We ran r²SCAN+rVV10 on an isolated Ru adatom at the B-type step of Ru(0001), triangular microfacet, with every third step-edge site occupied by Zn (remark: the program warned about an electronic state; functionals disagree on its spin; the slab's magnetism may be an artefact; the added element's arrangement is assumed) and found that its relative energy of the lower-edge step site (terrace = 0) is -0.607 eV.
We ran RPBE on an isolated Cu adatom at an Ti-alloyed A-type step edge on Cu(111) (Ti in alternate edge sites) (remark: the added element's arrangement is assumed) and found that its relative energy of the lower-edge step site (terrace = 0) is -0.630 eV.
We ran RPBE on a single W adatom at a close-packed step of Ag(100) (remark: the adatom is metastable, as it's lower once it enters or rearranges the surface) and found that its relative energy of the lower-edge step site (terrace = 0) is -0.389 eV.
We ran PBEsol on a single Rh adatom at an A step (with a square microfacet), with Al in every second site of its edge, of Rh(111) (remark: the added element's arrangement is assumed) and found that its relative energy of the lower-edge step site (terrace = 0) is -1.449 eV.